Calculated properties

We ran r²SCAN on Zr₂TiNbC₂Si₂ (#25) (+0.8% biaxial strain in the (010) plane) and found that its average volume per atom is 15.6 Å3/atom. When TiSnS₄ (#164) (+2.4% biaxial strain in the (0001) plane) is calculated with MACE-MPA-0+D3(BJ) (machine-learned potential), the average volume per atom is 21.0 Å3/atom. We ran CHGNet 0.3.0 (machine-learned potential) on TaNbO₅ (#6) (+1% biaxial strain in the (010) plane) and found that its average volume per atom is 14.5 Å3/atom. When GaAlN2 (P4/mmm) is calculated with MACE-MPA-0 (machine-learned potential), the average volume per atom is 9.1 Å3/atom. When WTiS₃Te (#156) is calculated with PBE+D3(BJ), the average volume per atom is 19.2 Å3/atom. When L10 TiGa (#123) is calculated with WC, the average volume per atom is 15.2 Å3/atom. We ran GGA-PBEsol on Ti₅CN₄ (#166) and found that its average volume per atom is 9.4 Å3/atom. We ran r²SCAN on Hf₂CN (#6) and found that its average volume per atom is 12.0 Å3/atom.